Calculated properties

N12-SX gives a (11-20)-oriented Cd3ZnS2Te2 surface in P3m1, No. 156 (4.3 Å thick layer) a calculated electronic band gap of 3.32 eV.
r²SCAN predicts that a (001)-oriented WCr2 surface in I4/mmm, No. 139 (4.4 Å thick layer) has a calculated electronic band gap of 0.00 eV.
HSE gives a (0001)-oriented Au2Zn3 surface in P-3m1, No. 164 (10.6 Å thick layer) a calculated electronic band gap of 0.00 eV.
HSE gives a (010)-oriented V9W surface in P21/m, No. 11 (4.2 Å thick layer) a calculated electronic band gap of 0.00 eV.
HSE predicts that the (10-10) surface of CoGa2Al6 in P-62m (11.8 Å film) has a calculated electronic band gap of 0.00 eV.
r²SCAN predicts that NaLuSe2 in R-3m, No. 166 has a calculated electronic band gap of 2.30 eV.
DD-r2SCANH gives Bi3SbO2S4 in Cm, No. 8 a calculated electronic band gap of 2.11 eV.
GGA-PBEsol gives a (010)-oriented PbCd2SeTe2 surface in Cm, No. 8 (4.5 Å thick layer) a calculated electronic band gap of 1.91 eV.
HSE predicts that a (110)-oriented ScHfAu4 surface in P4/mmm, No. 123 (9.9 Å thick layer) has a calculated electronic band gap of 0.00 eV.
GGA-PBEsol gives a (100) film of BaMnCoP2 (about 8 Å thick, with Ti for the outermost Mn) a calculated electronic band gap of 0.00 eV.
optB88-vdW predicts that Cd2SnSiP4 in Ama2, No. 40 has a calculated electronic band gap of 0.00 eV.
In experiments on bulk YCuOSe (P4/nmm), the optical gap is 2.58 eV (polycrystal, bulk). HSE gives a (100)-oriented YCuOSe surface in P4/nmm, No. 129 (9.6 Å thick layer) a calculated electronic band gap of 1.67 eV.
evGW0@PBEsol predicts that Mg4MoW3N8 in Imm2, No. 44 has a calculated electronic band gap of 1.45 eV.
HSE12s gives a (100)-oriented Ni6SnTe2 surface in I4mm, No. 107 (7.5 Å thick layer) a calculated electronic band gap of 0.00 eV.
GGA-PBEsol predicts that a (101) film of LaY2Sc2 (about 12 Å thick (on the ordered crystal's own axes), with Zr for the outermost Sc) has a calculated electronic band gap of 0.00 eV.
r²SCAN predicts that a (101)-oriented AuAgIn4 surface in P4/mmm, No. 123 (11.3 Å thick layer) has a calculated electronic band gap of 0.00 eV.
HSE gives the (10-10) surface of ScNiAl in P-62m (11.8 Å film) a calculated electronic band gap of 0.00 eV.
HISS predicts that U2Fe2Sn in P4/mbm, No. 127 has a calculated electronic band gap of 0.00 eV.
HISS gives the (110) surface of RuCoCuAl in F-43m (6.1 Å film) a calculated electronic band gap of 0.00 eV.
N12-SX gives the (100) surface of Na2AgCl3 in I4/mmm (7.8 Å film) a calculated electronic band gap of 3.71 eV.
HSE gives Ta2S3 in P21/m, No. 11 a calculated electronic band gap of 0.00 eV.
CAM-B3LYP gives HfZrTiS3Se3 in R3, No. 146 a calculated electronic band gap of 3.55 eV.
HSE12+SOC gives a (11-20) film of Ba6Pd2Zn (about 8 Å thick (on the ordered crystal's own axes)) a calculated electronic band gap of 0.00 eV.
HSE predicts that AuCu2GaTe4 in Amm2, No. 38 has a calculated electronic band gap of 0.00 eV.
r²SCAN gives SnPb in I-4m2, No. 119 a calculated electronic band gap of 0.00 eV.
HSE gives a (010)-oriented CaYCuTe3 surface in P21/m, No. 11 (6.3 Å thick layer) a calculated electronic band gap of 0.96 eV.
M06-SX gives InGa2Te2Se in Cm, No. 8 a calculated electronic band gap of 1.70 eV.
HSE12s predicts that Zn4STe3 in I-42m (remark: doubtful: differences from other cells or methods may come from unequal k-meshes, smearings or other settings) has a calculated electronic band gap of 2.28 eV.
r²SCAN predicts that a (110)-oriented Mg3ScNi4 surface in P4/mmm, No. 123 (8.7 Å thick layer) has a calculated electronic band gap of 0.00 eV.
HSE predicts that Ir4Ni in R-3m has a calculated electronic band gap of 0.00 eV.
rev-vdW-DF2 predicts that SrAg2Zn in R3m has a calculated electronic band gap of 0.00 eV.
mBEEF predicts that Mg2LaY2 in Cmcm, No. 63 has a calculated electronic band gap of 0.00 eV.